| Formula | System | Method | Remark | ¹⁷O C_Q [MHz] |
|---|---|---|---|---|
| amorphous InGaZnO4 of low density (5.24 g/cm³) | O atom (bonded to 2 In and 2 Ga; to 1 In and 2 Ga without the defect; 3.84 Å from the defect) at interstitial H (charge -1; as a hydroxyl; nearest metals In at 2.4 Å, In at 2.5 Å, Zn at 2.6 Å, Zn at 2.8 Å and Ga at 3.1 Å) | HSE06 on r2SCAN geometries | such values missed their lab check; a learned potential made the glass; metals trap two of the electrons, and in HSE06 such forms are almost never as stable as charge +1; includes a lasting rearrangement of the glass | -4.79 |